Simulation summary

Cd$_2$ZnTe$_3$ [P4$_2$/mmc] | r2SCAN+rVV10 | pressure coefficient of the mean refractive index -15.07 10⁻³ per GPa | maximum stress-optic constant C 187.44 per TPa | maximum acousto-optic figure of merit M$_2$ for longitudinal waves 53.21 10⁻¹⁵ s³/kg | maximum Brillouin figure of merit n⁷p²/(ρv) 371.6 10⁻⁹ m² s/kg
Rb$_4$Te$_3$S$_3$ [P1] | r2SCAN+rVV10 | pressure coefficient of the mean refractive index 114.44 10⁻³ per GPa | maximum stress-optic constant C 120.5 per TPa | maximum acousto-optic figure of merit M$_2$ for longitudinal waves 903.42 10⁻¹⁵ s³/kg | maximum Brillouin figure of merit n⁷p²/(ρv) 10064.9 10⁻⁹ m² s/kg
Bi$_2$O$_3$ (bismuth oxide) [Pbca] | r2SCAN+rVV10 | pressure coefficient of the mean refractive index 44.51 10⁻³ per GPa | maximum stress-optic constant C 18.14 per TPa | maximum acousto-optic figure of merit M$_2$ for longitudinal waves 127.50 10⁻¹⁵ s³/kg | maximum Brillouin figure of merit n⁷p²/(ρv) 994.8 10⁻⁹ m² s/kg
CsDyCdSe$_3$ [Cmcm] | r2SCAN+rVV10 | pressure coefficient of the mean refractive index 33.12 10⁻³ per GPa | maximum stress-optic constant C 16.81 per TPa | maximum acousto-optic figure of merit M$_2$ for longitudinal waves 61.90 10⁻¹⁵ s³/kg | maximum Brillouin figure of merit n⁷p²/(ρv) 551.8 10⁻⁹ m² s/kg